Calculated properties

The (100) surface of IrIn5 (space group I4/mcm) (3.5 Å film) was studied in r2SCAN, where its average nearest-neighbour interatomic distance equals 2.710 angstrom, its geometric slab thickness excluding atomic radii equals 2.232 angstrom and its shortest nearest-neighbor distance equals 2.655 angstrom.
Cu3Au-type CrPt3(311) (4.7 Å thin film) was studied in PBEsol, where its average nearest-neighbour interatomic distance equals 2.475 angstrom, its geometric slab thickness excluding atomic radii equals 3.145 angstrom and its shortest nearest-neighbor distance equals 2.359 angstrom.
CsCl-type AlY(110) (15.1 Å thin film) was studied in PBEsol, where its average nearest-neighbour interatomic distance equals 3.075 angstrom, its geometric slab thickness excluding atomic radii equals 13.00 angstrom and its shortest nearest-neighbor distance equals 3.059 angstrom.
Within HSE06+D3, a 2D sheet of ordered HfS0.5Se1.5 (space group No. 10) (1L nanosheet) is found to have an average nearest-neighbour interatomic distance of 2.608 angstrom, a geometric thickness (center to center of the outermost atoms) of 3.227 angstrom, a lattice constant a of 3.712 angstrom and a b-axis length of 12.85 angstrom.
Nb2W(001) (space group No. 139) (19.4 Å thin film) was studied in r2SCAN, where its average nearest-neighbour interatomic distance equals 2.766 angstrom, its geometric slab thickness excluding atomic radii equals 17.79 angstrom and its shortest nearest-neighbor distance equals 2.716 angstrom.
The (11-20) surface of Y2CuAs2 (space group P63/mmc) (6.1 Å film) was studied in r2SCAN, where its average nearest-neighbour interatomic distance equals 2.642 angstrom, its geometric slab thickness excluding atomic radii equals 4.301 angstrom and its shortest nearest-neighbor distance equals 2.362 angstrom.
Within r2SCAN, the (11-20) surface of NbPtGe (space group P-6m2) (12.9 Å film) is found to have an average nearest-neighbour interatomic distance of 2.572 angstrom, a geometric slab thickness excluding atomic radii of 11.15 angstrom and a shortest nearest-neighbor distance of 2.430 angstrom.
A 2D sheet of ScHfTe4 (space group No. 10) (3 monolayers) was studied in r2SCAN+D3(BJ), where its average nearest-neighbour interatomic distance equals 2.872 angstrom, its geometric thickness (center to center of the outermost atoms) equals 16.80 angstrom and its average spacing between neighboring layers equals 6.645 angstrom.
dititanium carbide(100) (space group No. 62) (9.9 Å thin film) was studied in r2SCAN, where its average nearest-neighbour interatomic distance equals 2.092 angstrom, its geometric slab thickness excluding atomic radii equals 8.989 angstrom and its shortest nearest-neighbor distance equals 2.026 angstrom.
AuCrTe2(10-10) (space group No. 166) (10.3 Å thin film) was studied in r2SCAN, where its average nearest-neighbour interatomic distance equals 2.611 angstrom, its geometric slab thickness excluding atomic radii equals 9.621 angstrom and its shortest nearest-neighbor distance equals 2.561 angstrom.
In2ZrTe3(010) (space group No. 12) (19.2 Å thin film) was studied in r2SCAN, where its average nearest-neighbour interatomic distance equals 2.980 angstrom, its geometric slab thickness excluding atomic radii equals 18.23 angstrom and its shortest nearest-neighbor distance equals 2.751 angstrom.
Within HSE06, ZnAlNO(100) (space group No. 29) (8.2 Å thin film) is found to have an average nearest-neighbour interatomic distance of 1.812 angstrom, a geometric slab thickness excluding atomic radii of 6.587 angstrom and a shortest nearest-neighbor distance of 1.747 angstrom.
VMo2(001) (space group No. 12) (17.4 Å thin film) was studied in r2SCAN, where its average nearest-neighbour interatomic distance equals 2.618 angstrom, its geometric slab thickness excluding atomic radii equals 15.24 angstrom and its shortest nearest-neighbor distance equals 2.555 angstrom.
RaMg2S3(010) (space group No. 71) (5.2 Å thin film) was studied in HSE06, where its average nearest-neighbour interatomic distance equals 2.576 angstrom, its geometric slab thickness excluding atomic radii equals 2.957 angstrom and its shortest nearest-neighbor distance equals 2.433 angstrom.
Within r2SCAN, the (010) surface of PtAuAg2 (space group C2/m) (5.6 Å film) is found to have an average nearest-neighbour interatomic distance of 2.738 angstrom, a geometric slab thickness excluding atomic radii of 4.328 angstrom and a shortest nearest-neighbor distance of 2.676 angstrom.
Within HSE06, Fr2TeS2(110) (space group No. 36) (6.4 Å thin film) is found to have an average nearest-neighbour interatomic distance of 2.842 angstrom, a geometric slab thickness excluding atomic radii of 6.256 angstrom and a shortest nearest-neighbor distance of 2.382 angstrom.